{"compound": "amorphous In-Ga-Zn-O (In:Ga:Zn = 2:2:1)", "system": "O atom (neighbours Ga at 1.79 Å (which has 4 O), In at 2.16 Å (5 O), In at 2.21 Å (5 O)), defect-free, quenched sample 5, 1 eV broadening, energy scale calibrated to ZnO's measured peak", "method": "r2SCAN with half a core hole", "remark": "not checked against measurements; a learned potential made the glass", "absolute height of the 1st of 2 peaks in the oxygen K-edge absorption spectrum [Mb]": 1.25, "X-ray absorption cross-section σ at the 2nd of 2 O K-edge peaks [Mb]": 0.92}
{"compound": "rhombohedral InGaZnO4 (R3m) with Se substituting for 11.1% of the Ga (1.4×10²¹ dopants per cm³)", "system": "crystal with Ga and Zn in separate layers, periodic array of neutral dopants, at the undoped r2SCAN lattice, site symmetry m, no spin-orbit coupling", "method": "HSE06 on r2SCAN geometries", "remark": "not checked against measurements; another form is close in energy, and other methods may prefer it", "doping-induced shift of the lowest level of the split conduction band edge (minority spin) [eV]": -2.704, "spectral weight of the lowest component of the split conduction band minimum in the minority-spin channel [%]": 15, "minority-spin CB edge shift (doped − undoped), second-lowest split level [eV]": 0.367, "minority-spin spectral weight of the second-lowest level of the split conduction band edge [%]": 80}
{"compound": "aqueous conversion of [Ru(NH3)5(H2O)2]⁴⁺ (capped trigonal prismatic, singlet) to [Ru(NH3)5(H2O)]⁴⁺ (octahedral, triplet)", "system": "balanced by liquid water", "method": "r2SCAN-D4/SMD//B3LYP-D4 with no outer waters", "remark": "not checked against measurements", "standard free energy change ΔG° at 25 °C [kJ/mol]": -8.5}
{"compound": "baddeleyite (ZrO2)", "system": "Ru(Zr), charge +1, spin 3/2, about C1 symmetry, nucleus: Zr with 7 O at 2.04 to 2.25 Å, 3.2 Å from the atom with the most spin", "method": "PBEsol on HSE06 geometries", "remark": "not checked against measurements; the sign means little, as η is near 1", "C_Q(⁹¹Zr) [MHz]": -19.0}
{"compound": "AlN(10-10) passivated with one NH2 group on every outermost Al and one H atom on every outermost N", "system": "band of the antisymmetric N-H stretch of weakly hydrogen-bonded NH2 bonded to Al (2 modes per cell) at the reacting site after the step N-H* + N-Hf(NH2)3* → (N)2Hf(NH2)2* + NH3 (earlier: HfCl4 binds at N-H and loses Cl as HCl, then NH3 replaces the grafted group's Cl with NH2, releasing HCl (three times)), 0.9 nm² cell", "method": "rev-vdW-DF2", "remark": "the product may have lower forms", "intensity-weighted band centre (harmonic) [cm-1]": 3481}
{"compound": "gas-phase protolysis Mo((CH3)3CN)2Cl2 + HI → Mo((CH3)3CN)2ClI + HCl", "method": "transition-state theory with Eckart tunneling on r2SCAN-D4//ωB97X-D3(BJ)", "remark": "the same calculation in ωB97M-V missed its lab check on rates", "common logarithm of the high-pressure limiting rate coefficient in cm³ molecule⁻¹ s⁻¹ at 100 °C": -17.0, "common logarithm of the high-pressure limiting rate coefficient in cm³ molecule⁻¹ s⁻¹ at 200 °C": -16.2, "common logarithm of the high-pressure limiting rate coefficient in cm³ molecule⁻¹ s⁻¹ at 300 °C": -15.7, "common logarithm of the high-pressure limiting rate coefficient in cm³ molecule⁻¹ s⁻¹ at 400 °C": -15.3}
{"compound": "fourth transition state in the aqueous cleavage of the Zr-N bond of Zr(OH)3-NHZr(OH)3 (a cluster model of the oxidised surface of a nitride of Zr) by H2O2 (keeping its O-O bond)", "system": "3 further explicit waters, etchant at 1 mol/L, a path on which the metal first binds the new group; at this point: Zr-N breaks and H transfer", "method": "ωB97M-V/SMD//B3LYP-D4", "Wiberg bond order (WBO) of the zirconium–nitrogen bond to the leaving group": 0.05, "IAO charge on the central Zr atom [e]": 1.70, "leaving-nitrogen IAO charge [e]": -0.94}
{"compound": "Bi-for-Ni substitution in amorphous Ni50Ta50", "system": "mean over sites", "method": "RPBE on r2SCAN geometries", "remark": "not checked against measurements; a learned potential made the glass; only 2 sites gave a value", "E_sub with μ_Bi and μ_Ni set to the bulk elements [eV]": 2.54}
{"compound": "perovskite polymorph of LaLuO3", "system": "(111) film at +2% biaxial strain, space group P21/c, pseudocubic axes a ≤ b ≤ c, single domain at 0 K and fixed strain", "method": "r2SCAN+rVV10 with PBEsol's Born charges and ε∞", "remark": "not checked against measurements", "average static dielectric constant": 30.5, "out-of-plane static dielectric constant": 30.9, "total (electronic + ionic) dielectric constant along a": 28.4, "static dielectric tensor component ε_bb": 28.4, "static permittivity ε_c": 34.7}
{"compound": "TS1 of aqueous Ge-Si oxidation by ClO⁻ in the SiGe cluster model GeH(OH)2-SiH3", "system": "3 further explicit waters, etchant at 1 mol/L, multistep oxidation; at this point: Si-O forms", "method": "B3LYP-D4/C-PCM", "Ge–Si(leaving group) distance [Å]": 2.414, "absolute value of the imaginary frequency [cm-1]": 61}
{"compound": "ZnO (wurtzite), Be content 25% of cation sites", "system": "(0001) film at -3% biaxial strain, one quasi-random Zn36Be12O48 cell", "method": "r2SCAN+rVV10", "mean dimensionless internal parameter, u": 0.3695}
{"compound": "Br-covered (0.6 per nm²) rearranged C54-TiSi2(001), starting from the bare surface", "system": "reaction 1/2 Br2(g) → Br(surface), 1.57 nm² cell", "method": "RPBE//r2SCAN+rVV10", "remark": "not checked against measurements; a rebuilt layer, which a real surface needn't reach", "average ΔE of reaction over the coverage range from zero to the present coverage [eV]": -1.65}
{"compound": "ferroelectric o-phase (Pca21) Hf0.5Zr0.5O2 (001) layer between two grounded Mo (110) contacts", "system": "8 cation planes thick, ordered alloy, bcc Mo strained to fit the film, abrupt single-domain model, polarization counted from cubic fluorite, polarized from bottom to top, with one added H atom between cation planes 1 and 2 from the bottom, one per 79 Å², neutral cell", "method": "PBEsol on r2SCAN+rVV10 geometries", "remark": "not checked against measurements", "formation energy of the inserted hydrogen atom relative to H2 at 0 K, uncorrected [eV]": 0.70}
{"compound": "bare monoclinic HfO2(001)", "system": "ordered monolayer of the phosphonic acid C11H23O3P (R-PO(OH)2 → RPO3H* + H*, R = undec-10-enyl, H* on a surface anion)", "method": "r2SCAN+rVV10 on rev-vdW-DF2 geometries", "remark": "this kind of calculation missed its lab check; at one density or more, includes a rearrangement of the surface; at one density or more, protons moved, so the layer isn't quite the equation's product", "surface coverage giving the lowest energy per molecule, out of 2.53 and 3.79 [molecules/nm²]": 2.53}
{"compound": "amorphous InGaZnO4 (cooled at 270 K/ps)", "system": "O atom (neighbours Ga at 1.92 Å (which has 4 O), Zn at 1.96 Å (4 O), Zn at 2.07 Å (4 O), Zn at 2.08 Å (4 O); 2.9 Å from the defect) at an O vacancy (charge +2; the missing O was bonded to 2 In and 2 Zn; nearest metals In at 2.4 Å, Zn at 2.4 Å, In at 2.4 Å, Zn at 2.5 Å and Zn at 3.2 Å)", "method": "r2SCAN with a full core hole", "remark": "such values missed their lab check; a learned potential made the glass", "oxygen K-edge absorption threshold shift ΔE relative to the same atom in the absence of the defect [eV]": 0.33, "E_centroid(with defect) − E_centroid(without defect) for the same atom's O K-edge absorption [eV]": -0.18}
{"compound": "amorphous SiO2 with 1.4 free OH per nm²", "system": "etch step (*O)2SiF2 + HF(g) + NH3(g) → (*O)SiF3 + *OH + NH3(g) (HF breaking the Si-O back bond, with NH3 as the proton's relay; once the site has reacted with 1 HF), at the Si that starts bonded to F at 1.58, F at 1.58, O at 1.59 and O at 1.60 Å, whose 1.60 Å bond breaks, 1.45 nm² cell", "method": "RPBE//r2SCAN+rVV10", "remark": "not checked against measurements; one patch of a glass that a learned potential made; one site of one small amorphous model; the surface is metastable, as it has a lower form", "ΔE_rxn with reactants and products at infinite separation [eV]": -0.12, "ΔE on going from isolated reactants to isolated products at the preferred site among those tested [eV]": -0.59, "reaction energy from separated reactants to adsorbed products [eV]": -0.40}